Simulation summary

Within PET-MAD-S 1.6 (machine-learned potential), HgInAlTe₄ in I4̄ is found to have a bulk modulus of 27 GPa.
Within DFT (LDA), V4PdSi5 in P4/mmm (remark: doubtful: it includes the strain energy of another functional's geometry) is found to have a formation energy of -0.28 eV per atom.